B-doped wurtzite Al0.67Sc0.33N with B on 16.7% of cation sites, (0001)-oriented film at 0% biaxial strain, single Al24Sc16B8N48 special quasirandom structure, monodomain | r2SCAN+rVV10 | e33^clamped-ion: -0.44 C m⁻² | e33^int: 2.94 C m⁻² | unrelaxed-ion elastic constant C33: 389 GPa
(110) surface of molybdenum with one adatom, added Mo atom (originally bonded to 4 Mo) carrying 3 hfac, 1.75 nm^2 surface supercell | r2SCAN+rVV10 (remark: a state may be metastable; crowded by its periodic images) | Bader atomic charge of Mo: 1.13 e | net Bader charge of all ligands: -6.40 e | distance the Mo atom is displaced outwards: 0.19 Å | shortest Mo-surface bond distance, d_min: 2.52 Å | number of bonds still linking the Mo atom to the surface: 2
orthorhombic germanium monoselenide, substitutional tantalum impurity at the germanium site | r2SCAN+rVV10 with HSE06 band edges (remark: a further charge may be stable) | highest thermodynamically stable charge state: 3 e
O-adsorbed TiN(100) (θ = 22.4 O/nm², initially adsorbate-free surface), reaction O(g) → O(surface), 0.71 nm^2 surface supercell | rev-vdW-DF2//r2SCAN+rVV10 (remark: not checked against measurements; a rebuilt layer, which a real surface needn't reach; the slab may be too thin) | coverage-averaged reaction energy, 0 → this coverage: -5.95 eV
exchange reaction CrO2Cl2(g) + Al(CH3)3(g) → CrO2(CH3)Cl(g) + Al(CH3)2Cl(g) | ωB97X-D3(BJ) | length of the newly formed Al–Cl bond in the second product: 2.11 Å | BO_Mayer(Al–Cl) of the new bond in product 2: 1.14 | Hirshfeld charge of the aluminum atom in the second product: 0.58 e
fluorinated monoclinic HfO2(-111) at a coverage of 18.3 F nm⁻², one impact of a neutral 25 eV Ar atom, incident along the normal, aimed at a point 0.1 Å from the highest atom, which is F, on a line that passes 0.08 Å from F 1.8 Å above the top and 0.69 Å from Hf at the top, slab at 0 K | PBEsol on r2SCAN geometries (remark: not checked against measurements; one trajectory, not a mean) | net impact-induced energy change after slab relaxation, counting departed species at rest and taking the unimpacted slab plus free projectile as zero: 0.92 eV
a-InGaZnO4, O atom (bonded to 1 In and 3 Zn; 3.44 Å from the defect) at interstitial H (charge +1; as a hydroxyl; nearest metals Zn at 2.2 Å, Zn at 2.4 Å, In at 2.5 Å, Ga at 2.7 Å and Ga at 2.8 Å) | r²SCAN (remark: not checked against measurements; a learned potential made the glass; without the cell's charged background, about 0.2 eV higher per unit of positive charge; with the core hole its sign may differ) | O 1s XPS binding energy shift (initial-state approximation) referenced to the mean of all O sites in the defect-free film: -0.09 eV | initial-state ΔBE(O 1s) vs. the same atom without the defect: -0.03 eV
hydroxylated α-Al2O3(0001), with 15.3 bridging OH per nm², reaction (O)2AlCl* + H2O → (O)2Al(OH)* + HCl (co-reactant's ligand exchange; following O-H* + AlCl3 → O-AlCl2* + HCl and then O-H* + O-AlCl2* → (O)2AlCl* + HCl; the grafted Al is bonded to two O and one OH of the surface), 1.37 nm² cell | transition-state theory on r2SCAN+rVV10 (remark: this method missed its lab check on barriers; the products lie above the transition state; the saddle may be that of another motion) | lg(k/s⁻¹), adsorbed state → TS, at 300 °C: 8.1 | lg(k/s⁻¹), adsorbed state → TS, at 400 °C: 8.7
Si3N4 on Si(001), N atom (bonded to 3 Si at 1.76 to 1.80 Å; 0.4 Å into the Si from the interface) in a stack | PBEsol ΔSCF on HSE06 geometries (remark: atoms' shifts narrowly missed their lab check; one small model of the interface; includes this model's interface dipole) | ΔBE(N 1s) vs. the amorphous Si3N4 interior mean: -0.31 eV | ΔEB(N 1s, initial state) relative to the amorphous Si3N4 interior mean: 0.31 eV | N 1s final-state shift vs. the mean BE inside the a-Si3N4 layer: -0.62 eV
(101) surface of α-cristobalite SiO2 with a single-silanol density of 4.9 nm⁻², C atom (in C13H17HfO; bonded to 3 H and O) of the adsorbed product of the step O-H* + Hf(MeCp)2Me(OMe) → O-Hf(MeCp)2(OMe)* + CH4, adsorbed at a surface density of 0.61 × 10¹⁴ per cm² | PBEsol ΔSCF on r2SCAN+rVV10 geometries (remark: its lab check passed, but had no case like this; the product may have lower forms) | C 1s XPS binding energy referred to the vacuum level of the surface before adsorption and calibrated to a single measured peak: 291.93 eV
orthorhombic InRhLu in Pnma, No. 62, DFT-r2SCAN optimised structure, b0 < a0 < c0 | r2SCAN with spin–orbit coupling | average Fermi velocity: 5.31 ×10⁵ m/s
an extra In atom in fluorosilicate glass (SiOF) with 7% F, charge +2, mean over cells' lowest sites | r²SCAN (remark: the glass is a bond-switching model) | In Bader charge: 1.53 e | net spin magnetization: 1 μB